Calculations on monoclinic Pt2S2SeTe (Pm) with r2SCAN+D3(BJ) yield a ΔEf of -0.44 eV/atom.

With evGW0@r2SCAN, we obtain for hexagonal BaLiAs (P63/mmc) a calculated bandgap energy of 1.63 eV.

With PET-OMAD-S (machine-learned potential), we obtain for trigonal Au2MgSrSi2 (P-3m1) (remark: without LO-TO splitting) an ω_max(Γ) of 284 cm^-1.

Calculations on wurtzite beryllium sulphide (at 16 GPa) with HSE12s yield a calculated direct band gap of 6.305 eV.

With DFT (r2SCAN), we obtain for orthorhombic Ga2SeTe2 (Imm2) (at 2 GPa) (remark: without LO-TO splitting) an ω_max(Γ) of 273 cm^-1.

With PET-OMat-S (machine-learned potential), we obtain for tetragonal CuMoCo (P4/nmm) a Voigt–Reuss–Hill shear modulus of 36.69 GPa, a Young's modulus (Voigt–Reuss–Hill average) of 103.4 GPa, an elastic stiffness constant C11 of 221.0 GPa, an elastic stiffness constant C12 of 212.3 GPa, an elastic stiffness constant C13 of 139.6 GPa and an elastic stiffness constant C33 of 273.6 GPa.

With MACE-MPA-0 (machine-learned potential), we obtain for CaCo2Si2 (I4/mmm) (remark: without LO-TO splitting) an ω_max(Γ) of 334 cm^-1.

Calculations on cubic RbCs2AsF6 (Fm-3m) with WC (remark: without LO-TO splitting) yield an ω_max(Γ) of 461 cm^-1.